First-principles data

* NbWO4 [#109], neutral vacancy on the niobium sublattice, 36-atom supercell, elemental reference states: r2SCAN formation energy E_f 3.57 eV
* ScAgSnS4 [#74], substitutional chlorine on the sulfur site (next to 1 Ag, 1 Sc and 2 Sn), 1-in-16 replacement: optB88-vdW (remark: doubtful: it includes the strain energy of another functional's geometry) substitutional energy -0.87 eV
* Zr2PdGe2 [#127]: r2SCAN cell parameter a 6.643 Å, unit-cell parameter c 4.052 Å
* Mg5Cu, thin film exposing the (10-10) face, film thickness ca. 9 Å, Miller–Bravais indices {11-20} in the hexagonal parent, Ag substitution at the outermost Mg positions: r2SCAN density of states within about 0.2 eV of the Fermi energy 0.356 states/eV per atom
* Rb2TeO2F4, thin film exposing the (110) face, film thickness ca. 10 Å, Miller–Bravais indices {10-10} in the hexagonal parent, Tl substitution at the outermost Rb positions: PBEsol valence band maximum below the vacuum level 6.50 eV
* Pd3NiCu2 [#123]: LDA net magnetic moment μ 0.21 μ_B/atom
* (11-20) ScHfN surface [#156], 8.0 Å slab: r2SCAN mean NN distance 2.117 Å, slab thickness between the outermost nuclei 6.524 Å, minimum nearest-neighbour distance 2.005 Å
* In2SeS [Pmn21], sheet, 1 layer: HISS valence band maximum below the vacuum level 6.96 eV
* Al3GaS6 [#8]: SevenNet-0 (machine-learned potential) incompressibility 28 GPa
* HfFe4Ge2 [#136], neutral vacancy on the germanium sublattice, 28-site supercell: LDA density of states within about 0.4 eV of the Fermi energy 0.978 states/eV per atom, spin polarization ratio near the Fermi energy -16.78 %, net spin magnetisation per cell 30.51 μB, maximum local spin moment 2.264 μB
* (100) Ru2CuAl3 surface [#51], 10.4 Å slab: PBEsol work function Φ 4.84 eV
* chalcopyrite ZnGeAs2, substitutional tungsten on the zinc site, 1-in-8 replacement: PBEsol substitutional energy 2.99 eV